Calculated properties

| compound | symmetry | system | expt. | theory | remark | result |
|---|---|---|---|---|---|---|
| tetragonal Hf3TaFe4 (110) surface | P4/mmm | film thickness 10.9 Å | - | PET-OMat-S (machine-learned potential) | - | surface energy 2.1 J m-2 |
| tetragonal Cs2MgBr4 | I4/mmm | - | - | MACE-MPA-0+D3(BJ) (machine-learned potential) | - | enthalpy of formation -2.0 eV atom⁻¹ |
| Ca2PbSnO6 | P21/c | (010) surface, 8.7 Å film | - | HSE | - | electron affinity (EA) 4.8 eV |
| cubic niobium-tin | - | point defect Pt_Sn, on 1 of 8 sublattice sites | - | HSE | doubtful: it includes the strain energy of another functional's geometry | energy of substitution -0.7 eV |
| tetragonal Sc3Ir2Ni (101) surface | P4/mmm | film thickness 9.0 Å | - | r²SCAN | - | surface energy 2.2 J m-2 |
| trigonal NbMoCoAl9 | P312 | point defect Ag_Al (site 3 of 4), on 1 of 27 sublattice sites | - | r²SCAN | - | lattice parameter a 4.894 Å; c-axis lattice parameter 8.721 Å; mean distance between the dopant and its 12 nearest neighbours 2.816 Å; relative change in volume per atom 0.483 % |
| rhombohedral BaMgPdAl | R3m | point defect Ga_Al, on 1 of 8 sublattice sites | - | r²SCAN | - | energy of substitution -0.2 eV |
| monoclinic Lu2NbVO8 | C2 | - | - | r²SCANh | doubtful: it includes the strain energy of another functional's geometry | mixing enthalpy with respect to C2/c LuNbO4 and C2/c LuVO4 7.571 meV/atom |
| orthorhombic Ba2Sc2O5 | Ima2 | point defect V_Sc^0 (4-fold site), supercell size: 36 atoms | - | r²SCAN | - | total magnetization of the cell 3 μ_B; largest on-site spin moment 0.783 μ_B |
| orthorhombic ErSCl | Pmmn | 2D sheet, 2-layer | - | r²SCAN+D3(BJ) | - | largest on-site spin moment 2.898 μ_B |
| rhombohedral Cd2Zn2Se3Te (11-20) surface | R3m | film thickness 10.5 Å | - | GGA-PBEsol | - | electron affinity (EA) 4.2 eV |
| Sn | Pa-3 | (110) surface, 8.5 Å film | Sn (I41/amd): work function 4.3 eV (clean surface) | HSE | doubtful: the cells may differ in a second way, such as a distortion that only some of them made, so their differences needn't come from the stated change | workfunction 4.2 eV |
| scheelite-type BaWO4 | I41/a | Mg substituting for W, 25% Mg | - | GGA-PBEsol | - | total magnetization of the cell 4 μ_B |
| monoclinic In2Ga2AsSb3 | Pm | point defect Te_Sb (site 3 of 3), on 1 of 12 sublattice sites | - | HSE | doubtful: it includes the strain energy of another functional's geometry | energy of substitution 0.1 eV |
| D019 Fe3Ga | P63/mmc | Pt substituting for Fe, 8.33% Pt | - | HISS | - | DOS near E_F (about ±0.4 eV) 0.282 states/eV per atom; spin polarization around the Fermi energy -19.96 %; total magnetization of the cell 33.3 μ_B; largest on-site spin moment 3.302 μ_B |
| triclinic ScSbSeTe2 | P1 | point defect Te_Sb^0 (site 2 of 3), supercell size: 30 atoms, reference: pure elements | - | r²SCAN+D3(BJ) | - | defect formation enthalpy ΔH_f 1.1 eV |
| cubic Mg6SnO8 | Fm-3m | - | - | DD-r²SCANH | - | calculated maximum gap around the Fermi energy 7.508 eV; calculated HOMO-LUMO gap 7.508 eV |
| monoclinic Sr4Ni2AgAuAl8 | Cm | - | - | vdW-DF2 | - | DOS near E_F (about ±0.4 eV) 0.466 states/eV per atom |
| Ti2Pt2SSe7 | P3m1 | neutral S-on-Se antisite (site 2 of 7), 36-atom cell | - | r²SCAN+D3(BJ) | - | average displacement of first-nearest-neighbor atoms away from the defect site -0.055 Å; maximum host-atom displacement Δr_max 0.056 Å |
| triclinic copper niobate | P-1 | point defect Fe_Cu, on 1 of 4 sublattice sites | - | HSE | not the ground state | energy of substitution -1.3 eV |
| Fe4Pt5Ni4 | I4/m | (101) surface, 6.9 Å film | - | GGA-PBEsol | - | workfunction 4.9 eV |
| tetragonal TiVAs | P4/nmm | - | - | MACE-MPA-0 (machine-learned potential) | doubtful: the cell is unstable against strain in DFT | C44 72.54 GPa; Poisson's ratio ν_H in the Hill approximation 0.327 |
| ThAu2In | - | (110) film, about 12 Å thick, with Pd for the outermost Au | - | r²SCAN | - | DOS near E_F (about ±0.2 eV) 0.498 states/eV per atom |
| UWC2 | Pnma | (001) surface, 11.0 Å film | - | GGA-PBEsol | - | DOS near E_F (about ±0.2 eV) 1.104 states/eV per atom |